Calculated properties

Formula	Space group	Theory	Result
skutterudite LaCo4Sb12	-	r²SCAN	DOS at E_F with SOC 0.38 per eV per atom
La1 Li2 O7 Ta2	I4/mmm, No. 139	r²SCAN	DOS at E_F with SOC 0.11 per eV per atom; cohesive energy with SOC 6.53 eV atom⁻¹
Ga3 Hf3 V2	P6_3/mcm, No. 193	r²SCAN	DOS at E_F with SOC 0.34 per eV per atom
Bi1 Sn1 Sr4	P4/mmm, No. 123	r²SCAN	DOS at E_F with SOC 0.41 per eV per atom
Co3 Ta1	R-3m, No. 166	r²SCAN	DOS at E_F with SOC 0.75 per eV per atom; cohesive energy with SOC 5.44 eV atom⁻¹
Ba6 Br3 N1 Pt2	C2/m, No. 12	r2SCAN+rVV10	DOS at E_F with SOC 0.49 per eV per atom
Pd2 Pt1 Sc3	P-3m1, No. 164	r²SCAN	DOS at E_F with SOC 0.61 per eV per atom
Ir1 Nb1 Ti1 W1	F-43m, No. 216	r²SCAN	DOS at E_F with SOC 0.18 per eV per atom; cohesive energy with SOC 6.70 eV atom⁻¹
Hf2 N6 Ti1 Zr3	C2/m, No. 12	r²SCAN	DOS at E_F with SOC 0.34 per eV per atom; cohesive energy with SOC 7.09 eV atom⁻¹
As1 Ca1 Sb1	Cmcm, No. 63	r2SCAN+rVV10	DOS at E_F with SOC 0.32 per eV per atom
Pt4 Si4 Sr1	I4/m, No. 87	r²SCAN	DOS at E_F with SOC 0.19 per eV per atom
Al1 Pd5 Sb1	P4/mmm, No. 123	r²SCAN	DOS at E_F with SOC 0.15 per eV per atom